Computed values

At the r2SCAN shifted to the HSE06 gap level, Ba2SnOF6 (Cc) shows a long-wavelength index of refraction of 1.57, a high-frequency dielectric constant ε<sub>∞</sub> of 2.48, a RI at 589 nm of 1.59, a long-wavelength Δn of 0.028, a birefringence at a wavelength of 589 nm of 0.029 and a constringence of 75.
At the r2SCAN+rVV10 shifted to the HSE06 gap level, BrCl<sub>3</sub>H<sub>2</sub>Y<sub>2</sub> (#156) shows a long-wavelength index of refraction of 1.98, a high-frequency dielectric constant ε<sub>∞</sub> of 3.93, a RI at 589 nm of 2.03, a long-wavelength Δn of 0.102, a birefringence at a wavelength of 589 nm of 0.116 and a constringence of 29.
At the r2SCAN+U shifted to the HSE06 gap level, CoO<sub>6</sub>Pb<sub>2</sub>Po (#2) shows a long-wavelength index of refraction of 2.69, a high-frequency dielectric constant ε<sub>∞</sub> of 7.25, a RI at 589 nm of 3.27, a long-wavelength Δn of 0.119, a birefringence at a wavelength of 589 nm of 0.165 and a direct absorption onset at α = 1 μm⁻¹ of 1.46 eV.
According to r2SCAN shifted to the HSE06 gap, BaCuTeO6 (P312) has a long-wavelength index of refraction of 2.40, a high-frequency dielectric constant ε<sub>∞</sub> of 5.76, a RI at 589 nm of 2.93, a long-wavelength Δn of 0.430, a birefringence at a wavelength of 589 nm of 0.901 and a direct absorption onset at α = 1 μm⁻¹ of 1.74 eV.
At the r2SCAN shifted to the HSE06 gap level, Al<sub>2</sub>O<sub>7</sub>Te<sub>2</sub> (#15) shows a long-wavelength index of refraction of 1.87, a high-frequency dielectric constant ε<sub>∞</sub> of 3.50, a RI at 589 nm of 1.91, a long-wavelength Δn of 0.246, a birefringence at a wavelength of 589 nm of 0.275 and a constringence of 29.
At the r2SCAN+U+rVV10 shifted to the HSE06 gap level, Cl<sub>8</sub>Ge<sub>2</sub>MnPb (#2) shows a long-wavelength index of refraction of 2.02, a high-frequency dielectric constant ε<sub>∞</sub> of 4.08, a RI at 589 nm of 2.09, a long-wavelength Δn of 0.061, a birefringence at a wavelength of 589 nm of 0.068 and a constringence of 20.
At the r2SCAN shifted to the HSE06 gap level, BrLuMoO<sub>4</sub> (#2) shows a long-wavelength index of refraction of 2.05, a high-frequency dielectric constant ε<sub>∞</sub> of 4.20, a RI at 589 nm of 2.11, a long-wavelength Δn of 0.110, a birefringence at a wavelength of 589 nm of 0.121 and a constringence of 23.
At the r2SCAN+rVV10 shifted to the HSE06 gap level, C<sub>13</sub>H<sub>12</sub>ClN<sub>3</sub>O<sub>3</sub> (#9) shows a long-wavelength index of refraction of 1.88, a high-frequency dielectric constant ε<sub>∞</sub> of 3.53, a RI at 589 nm of 1.97, a long-wavelength Δn of 0.500, a birefringence at a wavelength of 589 nm of 0.625 and a constringence of 11.
According to r2SCAN shifted to the HSE06 gap, monoclinic Rb₂KTlF₄ (P2/m) has a long-wavelength index of refraction of 1.59, a high-frequency dielectric constant ε<sub>∞</sub> of 2.52, a RI at 589 nm of 1.61, a long-wavelength Δn of 0.012, a birefringence at a wavelength of 589 nm of 0.016 and a constringence of 36.
At the r2SCAN shifted to the HSE06 gap level, ordered Cs<sub>0.5</sub>Rb<sub>1.5</sub>ZnPb (#6) shows a long-wavelength index of refraction of 3.34, a high-frequency dielectric constant ε<sub>∞</sub> of 11.1, a RI at 589 nm of 3.99, a long-wavelength Δn of 0.731, a birefringence at a wavelength of 589 nm of 2.347 and a direct absorption onset at α = 1 μm⁻¹ of 0.89 eV.
According to r2SCAN shifted to the HSE06 gap, CeN<sub>2</sub>TeZr (#11) has a long-wavelength index of refraction of 3.26, a high-frequency dielectric constant ε<sub>∞</sub> of 10.6, a RI at 589 nm of 3.80, a long-wavelength Δn of 0.343, a birefringence at a wavelength of 589 nm of 0.493 and a direct absorption onset at α = 1 μm⁻¹ of 1.19 eV.
According to r2SCAN shifted to the HSE06 gap with spin–orbit coupling, C8H22I4N2Pb (P21/c) has a long-wavelength index of refraction of 1.97, a high-frequency dielectric constant ε<sub>∞</sub> of 3.89, a RI at 589 nm of 2.19, a long-wavelength Δn of 0.063, a birefringence at a wavelength of 589 nm of 0.176 and a direct absorption onset at α = 1 μm⁻¹ of 2.07 eV.